Simulation summary

## Sc4As3Te in Cmmm
r2SCAN meta-GGA results
Re(ε) at 633 nm: 8.8
imaginary dielectric function ε_2(633 nm): 9.7

## ScRu2Ga in Fm-3m
r2SCAN meta-GGA results
Re(ε) at 633 nm: -0.87
imaginary dielectric function ε_2(633 nm): 4.6

## Ti4CuC2S in P-6m2
r2SCAN meta-GGA results
Re(ε) at 633 nm: 1.9
imaginary dielectric function ε_2(633 nm): 15

## CoRu in Pmma
r2SCAN meta-GGA results
Re(ε) at 633 nm: -11
imaginary dielectric function ε_2(633 nm): 43

## W2Al in P-3m1
r2SCAN meta-GGA results
Re(ε) at 633 nm: 12
imaginary dielectric function ε_2(633 nm): 16

## RbYAuTe3 in Cmcm
r²SCAN+rVV10 results
Re(ε) at 633 nm: 5.3
imaginary dielectric function ε_2(633 nm): 1.5

## LaRuPF in P4/nmm
r2SCAN meta-GGA results
Re(ε) at 633 nm: 12
imaginary dielectric function ε_2(633 nm): 14

## Ba2AuAs2 in C2/m
r²SCAN+rVV10 results
Re(ε) at 633 nm: 11
imaginary dielectric function ε_2(633 nm): 13

## La2Pt3Ge in Fmmm
r2SCAN meta-GGA results
Re(ε) at 633 nm: -4.2
imaginary dielectric function ε_2(633 nm): 15

## La2Ag3AuAl4 in P-4m2
r2SCAN meta-GGA results
Re(ε) at 633 nm: -3.2
imaginary dielectric function ε_2(633 nm): 16

## Ca2Ni4Ge3P in P4mm
r2SCAN meta-GGA results
Re(ε) at 633 nm: 0.11
imaginary dielectric function ε_2(633 nm): 7.7

## PdPtBi4 in P21/c
r²SCAN+rVV10 results
Re(ε) at 633 nm: -8.6
imaginary dielectric function ε_2(633 nm): 33

## Nb3Bi in Pm-3n
r2SCAN meta-GGA results
Re(ε) at 633 nm: 6.7
imaginary dielectric function ε_2(633 nm): 30

## Sr2PtZn3 in Fmmm
r2SCAN meta-GGA results
Re(ε) at 633 nm: -11
imaginary dielectric function ε_2(633 nm): 9.7

## In8Se in I4/mmm
r2SCAN meta-GGA results
Re(ε) at 633 nm: -30
imaginary dielectric function ε_2(633 nm): 26

## La2Ag3ZnAl4 in P-4m2
r2SCAN meta-GGA results
Re(ε) at 633 nm: -0.21
imaginary dielectric function ε_2(633 nm): 19

## BaYSi4 in Pbam
r2SCAN meta-GGA results
Re(ε) at 633 nm: -4.3
imaginary dielectric function ε_2(633 nm): 14

## YTiAsO in P4/nmm
r2SCAN meta-GGA results
Re(ε) at 633 nm: 7.3
imaginary dielectric function ε_2(633 nm): 3.8

## La3Te2S in P-3m1
r²SCAN+rVV10 results
Re(ε) at 633 nm: -0.15
imaginary dielectric function ε_2(633 nm): 3.3

## Y6SnAs2Te3 in C2/m
r²SCAN+rVV10 results
Re(ε) at 633 nm: 6.0
imaginary dielectric function ε_2(633 nm): 7.7

## Pb8Te in I4/mmm
r2SCAN meta-GGA results
Re(ε) at 633 nm: -14
imaginary dielectric function ε_2(633 nm): 24

## SrAu2BiSb in P21/m
r²SCAN+rVV10 results
Re(ε) at 633 nm: 4.9
imaginary dielectric function ε_2(633 nm): 19

## Zr3Ir2Zn in P4/mmm
r2SCAN meta-GGA results
Re(ε) at 633 nm: -5.2
imaginary dielectric function ε_2(633 nm): 21

## Pd6Sn2Se in P-62m
r2SCAN meta-GGA results
Re(ε) at 633 nm: -5.6
imaginary dielectric function ε_2(633 nm): 15